First-principles data

- zinc-blende Si₀.₅Ge₀.₅, mercury-for-silicon substitution, ordered alloy, spin-1 center in the 0 charge state, nearly C_3v symmetric: HSE06 (remark: the ground state is unsure) total net spin on germanium atoms 1.21 electrons, total net spin on mercury atoms 0.24 electrons, total net spin on silicon atoms 0.55 electrons
- cubic yttrium oxide, germanium-for-yttrium substitution complexed with an oxygen interstitial, q = 0, S = 1/2, 6-fold coordinated Y site with a mean O–Y distance of 2.28 Å, approximate C1 symmetry: PBEsol on HSE06 geometries (remark: this charge is never the stable one) total net spin on germanium atoms 0.01 electrons, total net spin on oxygen atoms 1.01 electrons, total net spin on yttrium atoms -0.02 electrons
- germanium (Ge), indium–vacancy pair, expt. lattice, Q = -2, S = 1/2, quasi-C2h local symmetry: r²SCAN on HSE06 geometries (remark: probably depends on the cell's size; sensitive to the k-mesh) total net spin on germanium atoms 1.00 electrons, total net spin on indium atoms 0.00 electrons
- alpha-quartz germanium dioxide, germanium–oxygen divacancy, spin-1/2 center with charge +1 and roughly C1 symmetry: r²SCAN on HSE06 geometries total net spin on germanium atoms -0.01 electrons, total net spin on oxygen atoms 1.01 electrons
- bixbyite indium oxide, germanium-for-indium substitution complexed with a magnesium-for-indium substitution, defect charge +1, S = 1/2, In positions (6 × O, d_avg = 2.18 Å) and (6 × O, d_avg = 2.19 Å), ~C1 point symmetry: r²SCAN on HSE06 geometries (remark: a lower, rearranged state exists) total net spin on germanium atoms 0.00 electrons, total net spin on indium atoms -0.02 electrons, total net spin on magnesium atoms -0.01 electrons, total net spin on oxygen atoms 1.03 electrons
- A-lanthanum oxide, germanium-for-lanthanum substitution complexed with a silicon-for-lanthanum substitution, spin-1/2 center with charge -1 and roughly C1 symmetry: HSE06 (remark: this charge is never the stable one) total net spin on germanium atoms 0.52 electrons, total net spin on lanthanum atoms 0.17 electrons, total net spin on oxygen atoms 0.31 electrons, total net spin on silicon atoms 0.00 electrons